Simulation summary

Calculations on MgPt₅Ag₂ [I4/mmm] with r²SCAN yield a width of the hyperbolic region of 0.00 eV and an average interband ε₂ between 800 and 2500 nm of 57. Calculations on BaPt2Al3 [Cmcm] with r²SCAN yield a width of the hyperbolic region of 0.00 eV and an average interband ε₂ between 800 and 2500 nm of 36. With r²SCAN, we obtain for HfZrC [C2/m] a width of the hyperbolic region of 0.00 eV and an average interband ε₂ between 800 and 2500 nm of 25. With r²SCAN, we obtain for Ba₂Pd₁₇ [R3̄m] a width of the hyperbolic region of 0.00 eV and an average interband ε₂ between 800 and 2500 nm of 45. Calculations on ZrAuZn4 [P6/mmm] with r²SCAN yield a width of the hyperbolic region of 0.00 eV and an average interband ε₂ between 800 and 2500 nm of 28. With r²SCAN, we obtain for In2Ga2Sn [P4/mbm] a width of the hyperbolic region of 0.00 eV and an average interband ε₂ between 800 and 2500 nm of 103. Calculations on MgPdZn₁₁ [C2/m] with r²SCAN yield a width of the hyperbolic region of 0.00 eV and an average interband ε₂ between 800 and 2500 nm of 70. Calculations on Mg₄Rh [Pbam] with r²SCAN yield a width of the hyperbolic region of 0.00 eV and an average interband ε₂ between 800 and 2500 nm of 27. With r²SCAN, we obtain for Sr3Cu6Ga5 [Immm] a width of the hyperbolic region of 0.00 eV and an average interband ε₂ between 800 and 2500 nm of 36. With r²SCAN, we obtain for TaMo3 [P21/m] a width of the hyperbolic region of 0.00 eV and an average interband ε₂ between 800 and 2500 nm of 43. Calculations on HfZr₂Pt [Imm2] with r²SCAN yield a width of the hyperbolic region of 0.00 eV and an average interband ε₂ between 800 and 2500 nm of 56. Calculations on Rh5PdAl4 [P4/mmm] with r²SCAN yield a width of the hyperbolic region of 0.00 eV and an average interband ε₂ between 800 and 2500 nm of 38. With r²SCAN, we obtain for Mg₂Ag₆Zn [P4₂/mnm] a width of the hyperbolic region of 0.00 eV and an average interband ε₂ between 800 and 2500 nm of 58. With r²SCAN, we obtain for Sc₄PdGa₃ [P4/mmm] a width of the hyperbolic region of 0.00 eV and an average interband ε₂ between 800 and 2500 nm of 36. Calculations on Mg₆PtCu₂ [Immm] with r²SCAN yield a width of the hyperbolic region of 0.00 eV and an average interband ε₂ between 800 and 2500 nm of 62. Calculations on TaVMo₃ [Cmcm] with r²SCAN yield a width of the hyperbolic region of 0.00 eV and an average interband ε₂ between 800 and 2500 nm of 43.